DFT results

Formula	Space group	System	Theory	Remark	Result
InSbSSe2	P3m1	+0.5% [11-20] uniaxial strain	r2SCAN+D3(BJ)	-	cell parameter a 3.942 Å; unit-cell edge length c 9.384 Å; ρ 5.588 g/cc; average nearest-neighbor distance 2.717 Å; smallest first-neighbour distance of antimony 2.746 Å; longest Sb bond length in the first coordination shell 2.907 Å
La2Au6Al	P-3m1	+1.6% [0001] uniaxial strain	hybrid DFT (HSE06)	doubtful	total energy per atom referenced to zero strain 1.173 meV/atom
Ti3Si5C8	P3m1	-	DFT (r2SCAN)	doubtful	hole effective mass (harmonic mean over directions) 0.703 mₑ
SrSnSe2	P4/mmm	-	DFT (PBEsol)	-	arithmetic mean of the Voigt and Reuss shear moduli 26.48 GPa; Young's modulus (Voigt–Reuss–Hill average) 67.65 GPa; E − E(Cm) 1.52 meV/atom; Poisson's ratio (Hill) 0.278; isotropic aggregate V_P 3.999 km s⁻¹; transverse acoustic velocity v_T in polycrystalline form 2.220 km s⁻¹
Y4SnSiS2	I-4m2	-	PBEsol+U+SOC	-	density of states within about 0.2 eV of the Fermi energy 0.252 states/eV per atom
C15Bi2O15W3	P-1	at 0.5 GPa	DD-PBE0+SOC	-	calculated electronic band gap 2.87 eV
TlPbIBr2	Cmc21	-	hybrid DFT (HSE06)	-	calculated E_g (direct) 3.317 eV
TiZr3O8	P-4m2	in the HfZr3O8 lattice	LAK	-	calculated E_g (direct) 2.823 eV